We ran r²SCAN on a neutral Si vacancy (site 4 of 5) in Ge4Si5C3 (P3m1) (48-atom cell) (remark: doubtful: a label or description may not fit the structure that was computed) and found that its mean outward relaxation of the nearest neighbours around the defect is -0.586 Å. When a neutral Se vacancy (site 3 of 5) in trigonal Sn$_3$HfS$_3$Se$_5$ (P3m1) (36-atom supercell) is calculated with rVV10, the mean outward relaxation of the nearest neighbours around the defect is 0.045 Å and the maximum host-atom displacement is 0.636 Å. We ran r²SCAN on a neutral Al vacancy (site 3 of 4) in Sc2GaAl5N8 (Cm) (32-atom cell) and found that its mean outward relaxation of the nearest neighbours around the defect is 0.243 Å and its maximum host-atom displacement is 0.251 Å. When a neutral Ag-on-Zn antisite (next to 4 Ag, 4 Rh and 6 Zn) in Rh2AgZn3 (P4/mmm) (24-atom cell) is calculated with r²SCAN, the mean outward relaxation of the nearest neighbours around the defect is 0.033 Å and the maximum host-atom displacement is 0.094 Å. When a neutral Cu-on-Pt antisite in Pt2Cu5Ge (Pbam) (32-atom cell) is calculated with r²SCAN, the mean outward relaxation of the nearest neighbours around the defect is -0.034 Å and the maximum host-atom displacement is 0.076 Å. We ran r²SCAN on a neutral Mo vacancy in V2Mo2Al3 (R-3m) (28-atom cell) (remark: doubtful: the result may have an error that comes from the set-up or the analysis) and found that its mean outward relaxation of the nearest neighbours around the defect is -0.017 Å. When a neutral vanadium vacancy in trigonal SnV$_2$O$_6$ (P$\bar{3}$1m) (27-atom supercell) is calculated with r²SCAN, the mean outward relaxation of the nearest neighbours around the defect is 0.083 Å and the maximum host-atom displacement is 0.303 Å. When a neutral In vacancy in triclinic In$_4$Ba$_9$N (P$\bar{1}$) (28-atom supercell) is calculated with r²SCAN, the mean outward relaxation of the nearest neighbours around the defect is 0.089 Å and the maximum host-atom displacement is 0.237 Å. We ran r²SCAN on a neutral Ti vacancy (site 2 of 2) in Ti4SnTe8 (R-3m) (26-atom cell) and found that its mean outward relaxation of the nearest neighbours around the defect is 0.028 Å and its maximum host-atom displacement is 0.207 Å. We ran r²SCAN on a neutral Au vacancy (site 4 of 5) in tetragonal AlAgAu$_{14}$ (P4/mmm) (32-atom supercell) and found that its mean outward relaxation of the nearest neighbours around the defect is -0.072 Å and its maximum host-atom displacement is 0.087 Å. We ran r²SCAN on neutral La on the Zr site in monoclinic TaZrLaN$_3$ (P2$_1$/m) (24-atom supercell) and found that its mean outward relaxation of the nearest neighbours around the defect is 0.135 Å and its maximum host-atom displacement is 0.151 Å. When a neutral Ta vacancy (site 3 of 3) in triclinic Mo$_3$Ta$_3$Hf$_2$C$_8$ (P1) (32-atom supercell) is calculated with r²SCAN, the mean outward relaxation of the nearest neighbours around the defect is 0.035 Å. We ran GGA-PBEsol on a neutral Au vacancy (4-fold site) in Ba2MgAu3Zn4 (P-4m2) (30-atom cell) and found that its mean outward relaxation of the nearest neighbours around the defect is 0.122 Å and its maximum host-atom displacement is 0.228 Å. When neutral Ag on the Si site in tetragonal Ag$_2$SrSi$_2$ (I4/mmm) (25-atom supercell) is calculated with r²SCAN, the mean outward relaxation of the nearest neighbours around the defect is 0.182 Å and the maximum host-atom displacement is 0.210 Å. When neutral Bi on the Pd site in tetragonal BiPd$_2$La$_2$ (P4/mbm) (30-atom supercell) is calculated with r²SCAN, the mean outward relaxation of the nearest neighbours around the defect is 0.148 Å and the maximum host-atom displacement is 0.236 Å. When neutral Al on the Mo site (next to 12 Al) in tetragonal Al$_5$RuMo$_2$ (P4/mmm) (32-atom supercell) is calculated with r²SCAN, the mean outward relaxation of the nearest neighbours around the defect is 0.019 Å and the maximum host-atom displacement is 0.087 Å. When a neutral Hf vacancy (site 6 of 6) in Hf6Ta2C5N3 (Pm) (32-atom cell) is calculated with r²SCAN, the mean outward relaxation of the nearest neighbours around the defect is 0.090 Å and the maximum host-atom displacement is 0.154 Å. When a neutral Te vacancy (site 1 of 3) in triclinic ordered PbSnSe$_{0.5}$Te$_{1.5}$ (P1) (32-atom supercell) is calculated with GGA-PBEsol, the mean outward relaxation of the nearest neighbours around the defect is -0.091 Å and the maximum host-atom displacement is 0.259 Å. We ran r²SCAN on a neutral La-on-Ga antisite (9-fold site) in LaPt6Ga4 (P-6m2) (33-atom cell) and found that its mean outward relaxation of the nearest neighbours around the defect is 0.243 Å and its maximum host-atom displacement is 0.577 Å. We ran GGA-PBEsol on neutral Se on the Ge site (next to 4 S, 1 Se and 1 Te) in monoclinic Ge$_6$S$_3$Se$_2$Te (Cm) (36-atom supercell) and found that its mean outward relaxation of the nearest neighbours around the defect is 0.206 Å and its maximum host-atom displacement is 0.536 Å. When a neutral Te vacancy (site 1 of 2) in monoclinic ordered PtS$_{0.4}$Se$_{1.2}$Te$_{0.4}$ (Cm) (30-atom supercell) is calculated with r2SCAN+D3(BJ), the mean outward relaxation of the nearest neighbours around the defect is -0.014 Å and the maximum host-atom displacement is 0.123 Å. When a neutral Mg-on-Si antisite in Mg3Y3CuSi2 (P-62m) (27-atom cell) is calculated with r²SCAN, the mean outward relaxation of the nearest neighbours around the defect is 0.080 Å and the maximum host-atom displacement is 0.096 Å. We ran r²SCAN on a neutral Hf-on-Zr antisite in HfZrCTe (P63mc) (32-atom cell) and found that its mean outward relaxation of the nearest neighbours around the defect is -0.031 Å and its maximum host-atom displacement is 0.031 Å. We ran r²SCAN on a neutral Pb vacancy (site 2 of 4) in monoclinic ordered Pb$_2$CdSe$_{1.5}$Te$_{1.5}$ (Cm) (36-atom supercell) and found that its mean outward relaxation of the nearest neighbours around the defect is 0.137 Å and its maximum host-atom displacement is 0.429 Å.